DFT results

[HSE06@PBE] PbCdSTe (space group R3m): calculated min. direct gap = 1.361 eV
[DFT-HSE06] (110)-oriented CdSiN₂ surface (space group I4̄2d, no. 122), 6.7 Å thick: calculated min. direct gap = 2.789 eV
[sX-LDA] PtS2 (space group Pbca): calculated min. direct gap = 2.126 eV
[DFT-HSE06] Pb₂Ti₃O₈ (space group C2/m, no. 12): calculated min. direct gap = 3.334 eV
[DFT-r2SCAN] (112̄0)-oriented ordered Hg₀.₅Zn₀.₅S surface (space group R3m, no. 160), 7.9 Å thick: calculated min. direct gap = 1.743 eV
[DFT-r2SCAN] ordered Cd₀.₅Hg₀.₅S (space group Pna2₁, no. 33): calculated min. direct gap = 0.717 eV
[HISS] (110)-oriented KNaPdSe₂ surface (space group Cmc2₁, no. 36), 3.6 Å thick: calculated min. direct gap = 1.983 eV
[DFT-HSE06] (010)-oriented AgZnGaSe₃ surface (space group Cm, no. 8), 4.0 Å thick: calculated min. direct gap = 2.871 eV
[DFT-HSE06] (100)-oriented BiAs₃Se₆ surface (space group P2₁/m, no. 11), 21.9 Å thick: calculated min. direct gap = 0.942 eV
[DFT-HSE06] (010)-oriented IrSb₂ surface (space group P2₁/c, no. 14), 6.6 Å thick: calculated min. direct gap = 0.834 eV
[DFT-HSE06] ScInS2 (space group P63/mmc), (11-20) surface, 5.5 Å film: calculated min. direct gap = 1.953 eV
[HSE03] (100)-oriented SrAu₂SnS₄ surface (space group I222, no. 23), 16.2 Å thick: calculated min. direct gap = 1.809 eV
[DFT-HSE06] BaRhBiO6 (space group P312), (11-20) surface, 5.4 Å film: calculated min. direct gap = 1.365 eV, maximum local spin moment = 0.000 μB
[DFT-HSE06] (100)-oriented Na₃TaS₄ surface (space group I4̄2m, no. 121), 9.2 Å thick: calculated min. direct gap = 2.605 eV
[DFT-HSE06] (112̄0)-oriented CdSnAsSb surface (space group R3m, no. 160), 8.9 Å thick: calculated min. direct gap = 1.015 eV
[DFT-r2SCAN] (100)-oriented ordered MgSn₀.₅Si₀.₅P₂ surface (space group I4̄, no. 82), 14.5 Å thick: calculated min. direct gap = 1.390 eV
[DFT-r2SCAN] (112̄0)-oriented In₅NP₃As surface (space group R3m, no. 160), 4.1 Å thick: calculated min. direct gap = 1.951 eV
[DFT-r2SCAN] AgPbSeF (space group P4/nmm, no. 129): calculated min. direct gap = 1.970 eV
[LDA (VWN)] HfSHBr (space group R3m, no. 160): calculated min. direct gap = 2.281 eV
[HSE06@PBE] (101̄0)-oriented Al₂GaB₃N₆ surface (space group P31m, no. 157), 4.3 Å thick: calculated min. direct gap = 3.263 eV
[HSEsol] (100)-oriented BeCd₃S₄ surface (space group I4̄2m, no. 121), 8.4 Å thick: calculated min. direct gap = 1.598 eV
[HISS] Rb₂YScS₄ (space group P3̄m1, no. 164): calculated min. direct gap = 4.234 eV
[HSE12+SOC] (100)-oriented Li₂TlAsS₄ surface (space group I4̄2m, no. 121), 6.6 Å thick: calculated min. direct gap = 3.366 eV
[DFT-HSE06] (112̄0)-oriented ordered MgSe₀.₅Te₀.₅ surface (space group P3m1, no. 156), 13.2 Å thick: calculated min. direct gap = 3.199 eV
[DFT-HSE06] ZnBi2O6 (space group P-31m), (10-11) surface, 9.7 Å film: calculated min. direct gap = 1.557 eV; vs experiment: bulk ZnBi2O6 (trirutile, P42/mnm): band gap = 1.53 eV
[HISS] (110)-oriented TlPS₃ surface (space group Immm, no. 71), 15.4 Å thick (remark: doubtful: the k-points may have missed a band edge, or a crossing of bands): calculated min. direct gap = 3.418 eV
[DFT-PBEsol] (100)-oriented InAl₂As₂Sb surface (space group I4̄m2, no. 119), 4.2 Å thick: calculated min. direct gap = 1.390 eV
[HSE12] (010)-oriented Ga₂Ge₂O₇ surface (space group C2/m, no. 12), 12.8 Å thick: calculated min. direct gap = 5.157 eV
[HISS] (110)-oriented antifluorite Rb₂O surface, 14.2 Å thick: calculated min. direct gap = 2.224 eV
[MS-B86bl] Sr₂CdO₃ (space group P3̄m1, no. 164): calculated min. direct gap = 2.727 eV
[DFT-HSE06] (010)-oriented In₂GaP₂As surface (space group Cm, no. 8), 4.1 Å thick: calculated min. direct gap = 2.481 eV
[mBEEF] (100)-oriented NaBGeO₄ surface (space group I4̄, no. 82), 9.6 Å thick: calculated min. direct gap = 2.467 eV